Computed values

At the rev-vdW-DF2 level, an adlayer of atomic Si on Si-terminated C49-TiSi2(021) (axes a < c < b) (supercell area of 1.36 nm²) (remark: at best metastable in rev-vdW-DF2) shows a Φ(θ = 14.7 nm⁻²) of 4.95 eV, a mean net charge per adsorbate from Bader analysis, coverage 14.7 per nm² of -0.07 e, a Φ(θ = 18.4 nm⁻²) of 4.89 eV and a mean net charge per adsorbate from Bader analysis, coverage 18.4 per nm² of -0.06 e.

According to rev-vdW-DF2, N/Ir(111) adlayer system with atomic N (supercell area of 1.03 nm²) has a Φ(θ = 1.0 nm⁻²) of 5.77 eV, a mean net charge per adsorbate from Bader analysis, coverage 1.0 per nm² of -0.75 e, a Φ(θ = 3.9 nm⁻²) of 5.93 eV, a mean net charge per adsorbate from Bader analysis, coverage 3.9 per nm² of -0.73 e, a Φ(θ = 5.8 nm⁻²) of 6.12 eV and a mean net charge per adsorbate from Bader analysis, coverage 5.8 per nm² of -0.70 e.

At the r²SCAN+rVV10 level, pseudomorphic Pt on Zr(0001) (3 monolayers) (remark: the slab's magnetism may be an artefact) shows a work function of 5.50 eV, a minimum interatomic distance between the first monolayer and substrate Zr of 2.69 Å, a magnitude of the Hirshfeld spin moment per top-layer atom of 0.00 Bohr magnetons and a top-layer d-band center, ε_d − E_F of -2.03 eV.

According to r²SCAN+rVV10, a full inhibitor layer of tris(dimethylamino)(methyl)silane (bound by SiMe(NMe2)3 → SiC7H20N3* + ½ H2) on clean Cu(111) (2.0 molecules per nm² in a 1.48 nm² surface cell) (remark: the full layer is unfavourable at 200 °C and 100 Pa; this layer may not form) has a work function of 3.29 eV.

At the rev-vdW-DF2 level, an adlayer of EtCp on Ru(10-15) (1.69 nm² cell) shows a Φ(θ = 0.6 nm⁻²) of 4.40 eV, a mean net charge per adsorbate from Bader analysis, coverage 0.6 per nm² of -0.24 e, a Φ(θ = 1.2 nm⁻²) of 3.96 eV, a mean net charge per adsorbate from Bader analysis, coverage 1.2 per nm² of -0.35 e, a Φ(θ = 1.8 nm⁻²) of 3.80 eV and a mean net charge per adsorbate from Bader analysis, coverage 1.8 per nm² of -0.36 e.

At the RPBE on rescaled r²SCAN geometries level, a free-standing 0.75 nm diameter [100] nanowire of Mo (Im-3m) (9 atoms per repeat) (remark: this method missed its lab check on elements' work functions) shows a work function of 3.84 eV.

At the PBEsol on rescaled r²SCAN geometries level, a free-standing 0.78 nm diameter [100] nanowire of NbP (I41md) (10 atoms per repeat, as Nb5P5) (remark: this method missed its lab check on elements' work functions) shows a work function of 4.29 eV.

According to r²SCAN+rVV10, Ru on Cu(111) in pseudomorphic registry (1 ML thick) has a work function of 5.68 eV, a minimum interatomic distance between the first monolayer and substrate Cu of 2.62 Å, a QTAIM (Bader) charge per atom of the first layer of -0.06 e, a magnitude of the Hirshfeld spin moment per top-layer atom of 0.63 Bohr magnetons and a top-layer d-band center, ε_d − E_F of -1.65 eV.

According to r²SCAN+rVV10, one copper atom on an unsupported 1T-phase TiS2 monolayer with one sulfur vacancy on the upper side (landing site when arriving from above, periodic 47-atom sheet) has an adatom-side work function of 5.59 eV.

According to rev-vdW-DF2, P/Ni(111) adlayer system with atomic P (supercell area of 0.85 nm²) has a Φ(θ = 16.5 nm⁻²) of 4.86 eV, a mean net charge per adsorbate from Bader analysis, coverage 16.5 per nm² of -0.03 e, a Φ(θ = 18.9 nm⁻²) of 4.68 eV and a mean net charge per adsorbate from Bader analysis, coverage 18.9 per nm² of -0.02 e.

According to r²SCAN+rVV10, Al on Fe(100) in pseudomorphic registry (2 ML film) has a work function of 4.33 eV, a minimum interatomic distance between the first monolayer and substrate Fe of 2.49 Å, a QTAIM (Bader) charge per atom of the first layer of 0.96 e and a magnitude of the Hirshfeld spin moment per top-layer atom of 0.08 Bohr magnetons.

At the r2SCAN level, a free-standing 0.83 nm diameter [100] nanowire of IrAl (Pm-3m) (12 atoms per repeat, as Al6Ir6) (remark: this method missed its lab check on elements' work functions) shows a work function of 4.49 eV.

According to RPBE on rescaled r²SCAN geometries, a free-standing 0.44 nm thick (100) film of Ru2Si (Pnma) (10 atomic layers, both faces Ru-terminated and cut 0.18 Å above the next Si layer) (remark: this method missed its lab check on elements' work functions) has a work function of 4.36 eV.

At the r²SCAN+rVV10 level, a pseudomorphic Pb overlayer on clean TaC(100) (2 ML film) shows a work function of 3.70 eV, a minimum interatomic distance between the first monolayer and substrate Ta of 3.15 Å, a QTAIM (Bader) charge per atom of the first layer of -0.08 e and a magnitude of the Hirshfeld spin moment per top-layer atom of 0.00 Bohr magnetons.

At the rev-vdW-DF2 level, the (100) facet of HfN, Hf/N-terminated, with adsorbed NH (supercell area of 1.03 nm²) (remark: the surface itself rearranges; the program warned about an electronic state) shows a Φ(θ = 3.9 nm⁻²) of 3.78 eV and a mean net charge per adsorbate from Bader analysis, coverage 3.9 per nm² of -1.08 e.

At the rev-vdW-DF2 level, O/Rh(111) adlayer system with atomic O (supercell area of 1.01 nm²) shows a Φ(θ = 1.0 nm⁻²) of 5.55 eV, a mean net charge per adsorbate from Bader analysis, coverage 1.0 per nm² of -0.74 e, a Φ(θ = 4.0 nm⁻²) of 5.92 eV, a mean net charge per adsorbate from Bader analysis, coverage 4.0 per nm² of -0.73 e, a Φ(θ = 6.0 nm⁻²) of 6.18 eV and a mean net charge per adsorbate from Bader analysis, coverage 6.0 per nm² of -0.72 e.

At the rev-vdW-DF2 level, an adlayer of CH3O on Co(0001) (0.85 nm² cell) (remark: a forced packing, past saturation) shows a Φ(θ = 11.8 nm⁻²) of 3.40 eV and a mean net charge per adsorbate from Bader analysis, coverage 11.8 per nm² of -0.55 e.

According to rev-vdW-DF2, a layer of adsorbed (CH3)3CN on Mo/Si-terminated tetragonal MoSi2(110) (supercell area of 1.25 nm²) (remark: a forced packing, past saturation) has a Φ(θ = 4.0 nm⁻²) of 3.01 eV and a mean net charge per adsorbate from Bader analysis, coverage 4.0 per nm² of -1.08 e.

According to RPBE on rescaled r²SCAN geometries, a free-standing 1.2 nm diameter [110] nanowire of RuAl (Pm-3m) (36 atoms per repeat, as Al18Ru18) (remark: this method missed its lab check on elements' work functions) has a work function of 4.14 eV.

According to rev-vdW-DF2, adsorbed AlCl on the (111) surface of platinum (supercell area of 1.29 nm²) (remark: may be far too high, as forms that rebuild the surface were set aside) has a Φ(θ = 9.3 nm⁻²) of 4.76 eV and a mean net charge per adsorbate from Bader analysis, coverage 9.3 per nm² of 1.30 e.

At the rev-vdW-DF2 level, an adlayer of atomic N on Al-terminated NiAl(100) (1.0 nm² cell) (remark: lies above a mixture of thinner and denser layers in rev-vdW-DF2) shows a Φ(θ = 6.0 nm⁻²) of 3.66 eV, a mean net charge per adsorbate from Bader analysis, coverage 6.0 per nm² of -2.29 e, a Φ(θ = 8.0 nm⁻²) of 3.64 eV, a mean net charge per adsorbate from Bader analysis, coverage 8.0 per nm² of -2.27 e, a Φ(θ = 10.0 nm⁻²) of 3.73 eV and a mean net charge per adsorbate from Bader analysis, coverage 10.0 per nm² of -2.23 e.

At the PBEsol on rescaled r²SCAN geometries level, an unsupported (111) film with a thickness of 1.74 nm, made of cubic CoSi2 (cobalt disilicide) (Fm-3m) (atomic layers: 17, termination: Si on both faces, as-cut spacing to next Si layer: 1.53 Å) (remark: this method missed its lab check on elements' work functions) shows a work function of 5.62 eV.

According to rev-vdW-DF2//r²SCAN+rVV10, bare TiN(111), ending in Ti (0.93 nm² cell) (remark: its electronic state is in doubt) has a work function of 4.70 eV.

At the RPBE on rescaled r²SCAN geometries level, an unsupported (111) film with a thickness of 0.71 nm, made of cubic Ag (silver) (Fm-3m) (number of atomic layers N = 3) (remark: this method missed its lab check on elements' work functions) shows a work function of 4.31 eV.